First-principles data

Compound, Space group, Case, Functional, Remark, Result
amorphous HfO2 on an amorphous In3GaZn2O8 substrate, -, added Al atom (bonded to 5 O at 1.81 to 2.00 Å; 1.3 Å into the amorphous In3GaZn2O8 from the interface) at Al on In's site with added H (charge +1; 0.6 Å into the amorphous In3GaZn2O8 from the interface) in a stack, HSE06, one small model of the interface, IAO partial charge on Al in the ground state 1.19 e
aqueous cleavage of the Ge-O bond of Ge(GeH3)3-OH (a cluster model of germanium) by acid hydrolysis with H3O⁺, -, "3 added explicit waters, c(etchant) = 1 mol/L, along the associative path", ωB97M-V/C-PCM//B3LYP-D4, this method missed its lab check; the change with temperature is unreliable; the vibrations don't confirm a saddle, "log₁₀(k_TST/s⁻¹) per bond (80 °C, [etchant] = 1 M) 5.4; log₁₀(k_TST/s⁻¹) per bond (160 °C, [etchant] = 1 M) 5.0"
4H-SiC, P63mc, "Sc on Si's site next to a vacancy of C, on the hexagonal site of C and the quasi-cubic site of Si, net spin 1 μB at charge 0 and 0 μB at charge -1", HSE06 + one-dimensional multiphonon theory, "the spin is unsure; such values missed their lab check badly, and real capture can be far faster", "σ_n (direct multiphonon, 300 K, q = 0) 4.9e-17 cm²; σ_n (direct multiphonon, 150 K, q = 0) 4e-17 cm²; σ_n (direct multiphonon, 450 K, q = 0) 7.8e-17 cm²; direct multiphonon rate coefficient for electron capture at T = 300 K into the defect with initial charge q = 0 9.6e-10 cm³/s; activation energy of the electron capture cross-section near 300 K, charge state 0 0.02 eV"
aqueous cleavage of the Si-Si bond of SiH(NH2)2-SiH3 (a cluster model of silicon-rich nitride) by water, -, "model with 3 extra explicit waters, reacting associatively in pure water", ωB97M-V/C-PCM//B3LYP-D4, this method missed its lab check, "relative Gibbs energy of intermediate 3 (adduct, 25 °C, separated reactants = 0) -14.9 kJ/mol; Gibbs energy of the fourth transition state relative to the separated reactants (Si-Si breaks, 25 °C) 12.8 kJ/mol; free energy of intermediate INT4 relative to the separated reactants, cleaved bond and new group on the reacting centre, 25 °C -25.2 kJ/mol; ΔG‡ of TS5 measured from the separated reactants (H-transfer step, 25 °C) -16.5 kJ/mol; Gibbs free energy of the product complex relative to the separated reactants at 25 °C -109.4 kJ/mol"